Computed values

[PBEsol on HSE06 geometries] corundum (Al2O3), Be_Al, charge +2, spin 3/2, about C3 symmetry, nucleus: Al with 6 O at 1.85 to 1.97 Å, 3.41 Å from the atom with the most spin, mean of 3 alike (remark: the isotropic part lacks core polarization): isotropic ²⁷Al HFCC = -1.65 MHz, axial part b of the aluminum-27 hyperfine interaction (A∥ = A_iso + 2b) = 0.22 MHz
[harmonic transition-state theory on optB88-vdW//rev-vdW-DF2] SiH3SiHSiH2(a) → SiH3SiH(a) + SiH2(a), CoSi2(110), Co/Si termination (remark: the same calculation in rev-vdW-DF2 missed its lab check on barriers; the saddle has no imaginary mode on a rigid slab; the barrier may be too low, as DFT didn't follow the whole path): lg(k_fwd/s⁻¹) at 200 °C = 10.7, lg(k_fwd/s⁻¹) at 300 °C = 11.1, lg(k_fwd/s⁻¹) at 400 °C = 11.4, log10 of the reverse rate constant in s⁻¹ at 300 °C, per site at unit coverages = 7.3
[RPBE//rev-vdW-DF2] SiH2I2* → SiHI2* + H* on the Si-terminated MnP-type RhSi(011) surface (b < a < c setting) with 12.6 Si nm⁻² preadsorbed, periodic surface cell of 1.58 square nanometres (remark: not checked against measurements; the search may have missed a lower arrangement of the layer): reaction energy with each species adsorbed separately = -0.81 eV
[LAK with a full core hole on r2SCAN geometries] amorphous oxide with a metal composition of In:Ga:Zn = 1:4:1, O atom (neighbours Ga at 1.84 Å (which has 4 O), Ga at 1.86 Å (4 O), Ga at 2.05 Å (5 O), In at 2.50 Å (7 O)), melt-quench model no. 5, without defects, 1 eV smearing, energy calibration from the experimental ZnO peak position (remark: such values missed their lab check; a learned potential made the glass): photon energy at which the O K-edge absorption cross section first reaches 0.25 Mb = 533.13 eV, center of gravity of the O K-edge absorption from 528 to 548 eV = 538.84 eV, E_peak (O K-edge XAS, peak 1 of 2) = 535.1 eV, energy of the 2nd of 2 peaks in the O K-edge XANES = 540.2 eV
[LDA] polar orthorhombic HfO2 (space group Pca2_1) with 3.12% of the cations replaced by Al and 3.12% by P, zero stress, one Hf30AlPO64 special quasirandom structure (SQS) (remark: not checked against measurements; a more distorted form of the stress-free polar phase is lower): isotropic aggregate bulk modulus, (KV + KR)/2 = 213 GPa, Hill shear modulus, GH = 104 GPa
[rev-vdW-DF2 + harmonic transition-state theory] outward O diffusion at the N-terminated (10-11) surface of ε-TaN, areal density 1.2 O atoms/nm², from the strongest binding site no more than 2.15 Å below the surface to the strongest one on it (remark: not checked against measurements; metastable, as a structure with a displaced host atom lies lower): log₁₀[k(200 °C)/s⁻¹] = 11.3, log₁₀[k(300 °C)/s⁻¹] = 11.6, log₁₀[k(400 °C)/s⁻¹] = 11.8
[harmonic transition-state theory on r2SCAN+rVV10//rev-vdW-DF2] the reaction CH2OH* → CH2* + OH* on Al-terminated Ni2Al3(10-11) (remark: the same calculation in rev-vdW-DF2 missed its lab check on barriers): lg(k_fwd/s⁻¹) at 200 °C = 8.1, lg(k_fwd/s⁻¹) at 300 °C = 9.1, lg(k_fwd/s⁻¹) at 400 °C = 9.8, log10 of the reverse rate constant in s⁻¹ at 300 °C, per site at unit coverages = -7.4
[PBE0-D3(BJ)] gas-phase reaction Al(iPr-amd)(CH3)2 → Al(CH3)3 + CH3CH(CH3)NCNCH(CH3)CH3, iPr-amd: N,N'-diisopropylacetamidinate (remark: the same calculation in ωB97M-V missed its lab check on main-group barriers; the saddle lies below the separated products; a bond opens before this saddle, over an unknown barrier): activation entropy ΔS‡ at 298 K, 1 bar, one step = 11 J/(mol K)
[r2SCAN+rVV10] clean Ge(001)-(2×1) surface, band of the Ge-Si stretch of SiH bonded to two Cl and Ge (one mode per cell) at the reacting site after the step SiH2Cl2(g) → SiHCl2* + H* (at the two atoms of one dimer (bare Ge and bare Ge)), slab model with a cell area of 2.6 nm² (remark: the product may have lower forms): ⟨d⟩ of the stretching bonds = 2.357 Å, interatomic force constant along the bond axis, from the Cartesian Hessian = 9.4 eV/Å², portion of the band attributable to the stated motion = 67 %
[HSE06 on r2SCAN geometries] amorphous oxide with a metal composition of In:Ga:Zn = 2:1:1, Ga atom (neighbours O at 1.88, 1.89, 1.99 and 2.23 Å; H at 1.64 Å; nearest metal Zn at 2.93 Å; 1.64 Å from the defect) at an O vacancy with one H 3.7 Å away (charge -1; as H on metal; the missing O was bonded to 1 In, 1 Ga and 1 Zn; the metals nearest to the vacant site are In at 2.2 Å, In at 2.6 Å, Ga at 3.3 Å, Zn at 3.6 Å and Ga at 3.8 Å) (remark: such values missed their lab check; a learned potential made the glass; it may ionize in a larger cell; metals trap two of the electrons, and in HSE06 such forms are almost never as stable as charge +1; includes a lasting rearrangement of the glass): C_Q (e²qQ/h) of ⁷¹Ga = -26.3 MHz, ηQ = 0.65
[HSE06 (partly with r2SCAN force constants) + T-matrix and Boltzmann transport] zinc-blende InP in F-43m, Cl on P's site, neutral, Cl relaxed off the site, like an interstitial beside a vacancy (remark: the same calculation in r2SCAN missed its lab check; rough, as an atom is too loosely held to be harmonic): defect density threshold for 10% suppression of κph at T = 300 K = 4.3e+17 cm⁻³, defect density threshold for 50% suppression of κph at T = 300 K = 9.5e+18 cm⁻³
[LAK on r2SCAN geometries] amorphous In-Ga mixed oxide with a molar In-to-Ga ratio of 3:1, O atom (bonded to 3 In and 1 Ga; 3.56 Å from the defect) at interstitial H (charge +1; as a hydroxyl; nearest metals In at 2.6 Å, Ga at 2.6 Å, Ga at 2.7 Å, In at 2.9 Å and In at 2.9 Å) (remark: such values missed their lab check; a learned potential made the glass): ¹⁷O quadrupole coupling C_Q (eQV_zz/h) = 1.10 MHz
[r2SCAN+rVV10//rev-vdW-DF2] CH3CHCH(ads) → CH3CCH(ads) + H(ads) on Si-terminated Mo5Si3(110) (remark: not checked against measurements): reaction energy with each species adsorbed separately = -0.54 eV
[rev-vdW-DF2] H2O on the hfac-covered Rh(111) surface (1.3 hfac nm⁻²), 1.57 nm² cell, hfac: hexafluoroacetylacetonate (remark: this method missed its lab check on clean surfaces; the clean surface's cell may differ in width): ΔE_ads relative to the clean surface (positive = weaker adsorption) = -0.55 eV
[r2SCAN+rVV10] AsH3/fluorinated rutile-SnO2(110) (F_t 4.7 nm⁻², F_br 4.7 nm⁻²), associative (non-dissociative) adsorption at 0.78 nm⁻²: energy cost of deforming the surface to its adsorbed geometry = 0.02 eV, molecular deformation energy on adsorption = 0.04 eV, interaction energy of the deformed adsorbate and surface = -0.44 eV, nonlocal dispersion contribution to the adsorption energy = -0.16 eV, zero-point vibrational energy difference upon adsorption = 0.04 eV, highest harmonic ν̃ of the adsorbate = 2271 cm-1
[ωB97M-V/SMD//B3LYP-D4] acetic acid-assisted hydrolysis of the Si-N bond of Si(NHSiH3)2F-NHSiH3 (a cluster model of silicon nitride) in aqueous solution, extra explicit waters: 3, etchant: 1 M, mechanism: associative (remark: this method missed its lab check): electronic complexation energy (reactant complex minus separated reactants) = -34.9 kJ/mol, relative electronic energy of TS1 (Si–O bond forming, separated reactants = 0) = -20.1 kJ/mol, electronic energy of intermediate 1 (adduct) referenced to the infinitely separated reactants = -40.7 kJ/mol, TS2 electronic energy (H transfer, vs. free reactants) = -20.2 kJ/mol, electronic energy of the second intermediate (adduct) relative to the isolated reactants = -40.5 kJ/mol, relative electronic energy of TS3 (H transfer, separated reactants set to zero) = -39.8 kJ/mol
[r2SCAN+rVV10] a bilayer of α-In2Se3-type Al2Se3 (fourfold side down) on α-In2Se3-type Al2Se3 (fourfold side up) in AcBbA AcCbA stacking, sites lettered from the bottom, anions in capitals (remark: not checked against measurements): energy relative to AcBbA BaAcB stacking = 64.01 meV per unit cell, spacing of the atomic planes bounding the van der Waals gap = 3.986 Å
[HSE] cubic Y2O3 in Ia-3, no. 206, V_Y–N_O complex, charge 0, spin 1, on the Y site with 6 O at a mean 2.28 Å, about C1 symmetry, nucleus: Y with 5 O at 2.16 to 2.29 Å and 1 N at 2.70 Å, 2.7 Å from the atom with the most spin: atomic spin population (Voronoi partitioning) = 0.021 electrons, Ns↑ − Ns↓ in the atom's PAW sphere = 0.002 electrons, atomic p spin population ρp (PAW sphere) = 0.011 electrons, Nd↑ − Nd↓ in the atom's PAW sphere = 0.011 electrons, f component of the site's PAW-sphere spin magnetisation = 0.003 electrons
[HSE] F-decorated V_O near the interface of SiO2 on Si0.5Ge0.5(001) strained to match Si, depth in Si0.5Ge0.5 = 0.3 Å, relative to interface 1 (remark: one site in one model; a metastable level; this method missed its lab check): Fermi level position above the Si0.5Ge0.5 VBM where the stable charge state changes between +1 and 0 = 0.50 eV, Fermi level position above the Si0.5Ge0.5 VBM where the stable charge state changes between 0 and -1 = 0.37 eV
[RPBE//r2SCAN+rVV10] unpassivated monoclinic WO3(001) surface, reaction MeOH → OMe* + H* (dissociative adsorption), 1.08 nm² simulation cell (remark: not checked against measurements): pre-reaction adsorption energy, negative when bound = -0.32 eV, overall reaction energy, from the separated reactants to the product = 1.08 eV, reaction energy relative to the separated reactants, product at the best site found = 0.79 eV
[r2SCAN+rVV10] bare 4H-polytype SiC(11-20), C atom (in C5H7O2; bonded to O and 3 C; one of 2 alike) of reacted acetylacetone (enol) (split into C5H7O2 (on C and Si) and H (on C)), adsorbed at an areal density of 0.93/nm² (remark: other products may be lower): bond distance R(C–O) = 1.42 Å, shortest C–C bond = 1.50 Å, longest C–C bond length = 1.53 Å, vertical distance above the highest heavy atom of the adsorbate-free surface = 2.2 Å
[r²SCAN] cubic NbN in Fm-3m, no. 225, pulled along [111] under a steady isostatic pressure of 4 GPa, otherwise free to deform, stress and strain zeroed after pressurization (remark: in r2SCAN the structure is unstable, or nearly so, even before it's strained): strain enthalpy at 45% tensile strain = 1311.5 meV atom⁻¹, strain enthalpy at 47.5% tensile strain = 1454.9 meV atom⁻¹, strain enthalpy at 50% tensile strain = 1599.4 meV atom⁻¹, strain enthalpy at 52.5% tensile strain = 1744.0 meV atom⁻¹, strain enthalpy at 55% tensile strain = 1888.4 meV atom⁻¹, strain enthalpy at 57.5% tensile strain = 2031.8 meV atom⁻¹
[GGA-PBEsol] bare Ru(0001), band of the C-H stretch of CH3 bonded to N (the lower in wavenumber of 2 such; 2 modes per cell) at the reacting site before the step SiMe3* → SiMe2* + Me* (earlier: SiMe3(NMe2) dissociates at its bond to NMe2), 1.0 nm² cell: ⟨d⟩ of the stretching bonds = 1.127 Å
[RPBE//rev-vdW-DF2] CHCHCC adsorbed on Ir(100) (remark: the same calculation in rev-vdW-DF2 missed its lab check): formation energy ΔEf with respect to gaseous CH4 and H2 = 5.03 eV